formula, symmetry, system, theory, remark, result
RuCoNi, C2/m, "(100) surface, 10.5 Å film", DFT-HSE06, -, electronic DOS in a window of about ±0.2 eV centered on the Fermi energy 0.349 states/eV per atom; spin polarisation of the electronic states near the Fermi level -12.69 %; maximum local spin moment 2.167 μ_B
yuanjiangite (SnAu), -, "gold-site silver, 12.5% Ag", WC, -, electronic DOS in a window of about ±0.4 eV centered on the Fermi energy 0.375 states/eV per atom
Y3Ga2Ge2, C2/m, -, PET-OMat-S (machine-learned potential), -, B_0 72 GPa
NaRhSe2, R-3m, -, PBEsol+DMFT, -, maximum dynamically screened moment of a d shell in the paramagnetic state 0.016 μ_B; highest instantaneous on-site magnetic moment of the d electrons 1.162 μ_B
PtAu7, Fm-3m, "neutral Au-on-Pt antisite, 32-atom cell", r²SCAN+SOC, -, electronic DOS in a window of about ±0.4 eV centered on the Fermi energy 0.286 states/eV per atom
Al5Ag2Sr, "Immm, no. 71", "neutral aluminum vacancy defect (2-fold site), 32-atom cell, from the pure elements", DFT-PBEsol, -, formation enthalpy 0.79 eV
ZnCa3N, "Pm-3m, no. 221", -, DFT-PBEsol, -, electronic DOS in a window of about ±0.4 eV centered on the Fermi energy 0.648 states/eV per atom; Hill shear modulus 35.19 GPa; Young's modulus (Voigt–Reuss–Hill average) 85.79 GPa; C11 101.2 GPa; C12 25.76 GPa; C44 33.58 GPa
NiCaSrSi3, "P-62m, no. 189", -, SevenNet-l3i5 (machine-learned potential), -, V/N 20.5 A^3/atom
Al2LuLaO6, "P4/mmm, no. 123", -, DFT-r2SCAN, -, directionally averaged hole effective mass (harmonic mean) 0.839 mₑ; excess enthalpy over a mechanical mixture of Pm-3m LaAlO3 and Pm-3m LuAlO3 8.731 meV atom⁻¹
WMo5Al2, P-4m2, "neutral Mo vacancy (site 1 of 2), 32-atom cell, from the pure elements", SevenNet-0 (machine-learned potential), -, formation enthalpy 2.00 eV
MnLiSb, "P4/nmm, no. 129", "neutral antimony vacancy defect, 24-atom cell", DFT-HSE06, doubtful, M_tot per cell 0.000 μ_B; maximum local spin moment 4.451 μ_B
Mg5Zn, P-6m2, "(11-20) surface, 4.7 Å film", DFT-PBEsol, -, surface energy 0.83 J/m^2
MoYN3, "P21/m, no. 11", -, optB86b-vdW, doubtful: it includes the strain energy of another functional's geometry, E_form -1.09 eV per atom
MoY3C3, "Cmcm, no. 63", -, PET-MAD-S 1.6 (machine-learned potential), -, B_0 101 GPa
Al2Se5, "C2/m, no. 12", "neutral aluminum vacancy defect, 42-atom cell", DFT (LDA), doubtful, M_tot per cell 0.000 μ_B; maximum local spin moment 0.000 μ_B
ordered NiS0.5Se1.5, "C2/m, no. 12", -, r²SCAN+D3(BJ), -, computed band gap 0.00 eV
La4Ni3O8, I4/mmm, "Pb substituting for Ni (site 2 of 2), 1 in 6", DFT-HSE06, -, M_tot per cell 4 μ_B; maximum local spin moment 0.908 μ_B
AuPt, "Cmmm, no. 65", "(100) surface plane, 8.3 Å film", DFT-HSE06, doubtful: it includes the strain energy of another functional's geometry, surface energy 1.80 J/m^2
AlRuLa2O6, "R-3, no. 148", "(11-20) surface plane, 8.3 Å film", DFT-HSE06, -, ionization potential 5.21 eV
Cd2Rb2OSe2, "C2/m, no. 12", "neutral cadmium vacancy defect, 28-atom cell", vdW-DF-cx, "doubtful: the moment doesn't fit the electron count, so bands are partly filled on this k-mesh", M_tot per cell 1.306 μ_B; maximum local spin moment 0.526 μ_B
SnSrLi2Se4, "I-42m, no. 121", "(100) surface plane, 3.5 Å film", PET-MAD-S 1.6+D3(BJ) (machine-learned potential), -, surface energy 0.47 J/m^2
ordered Mn2FeGe0.5Si0.5, "P-4m2, no. 115", "neutral antisite silicon on the manganese sublattice (site 3 of 3), 32-atom cell", DFT-r2SCAN, -, electronic DOS in a window of about ±0.4 eV centered on the Fermi energy 0.616 states/eV per atom; spin polarisation of the electronic states near the Fermi level -2.35 %; M_tot per cell 59.73 μ_B; maximum local spin moment 3.301 μ_B
In7CdP4As3Sb, "P1, no. 1", middle pair, MACE-MPA-0 (machine-learned potential), "doubtful: the cells may differ in a second way, such as a distortion that only some of them made, so their differences needn't come from the stated change", defect pairing energy (negative when pairing is favourable) 0.323 eV
Bi2Sb2S3Te3, Pm, "sheet, 2 layers", HSE06+D3(BJ), -, computed band gap 0.91 eV